Crystal & Symmetry & Case & Theory & Remark & Result \\
\hline
ordered W0.5Mo0.5Ge2 & Cmmm & (010) slab, 16.4 Å thick & hybrid DFT (HSE06) & - & E_vac − EF 4.46 eV \\
KRhS2 & C2/m & - & PET-OMat-S (machine-learned potential) & - & atomic volume 20.6 Å3/atom \\
KNa2P & Pmmn & (100) surface, 9.8 Å film & hybrid DFT (HSE06) & - & surface energy γ 0.44 J m⁻² \\
BaSrBiAt & R3m & neutral missing Sr atom (VSr), 28 atoms/cell & DSH & doubtful & computed largest gap near EF 1.064 eV \\
BaSi2 & P4332 & Tl substituting for Si, 1 in 32 & DFT (r2SCAN) & doubtful: it includes the strain energy of another functional's geometry & substitution energy 0.80 eV \\
SrSnO3 & R-3c & - & MACE-MPA-0+D3(BJ) (machine-learned potential) & - & ΔEf -2.51 eV atom⁻¹ \\
Co2CuSi2 & P4/mbm & As atom occupying a Si lattice site (AsSi), 1/12 substitution & DFT (r2SCAN) & - & electronic DOS in a window of about ±0.4 eV centered on the Fermi energy 0.323 states/eV per atom \\
MgIrRhAl & F-43m & (110) slab, 4.3 Å thick & optB88-vdW & - & E_vac − EF 4.67 eV \\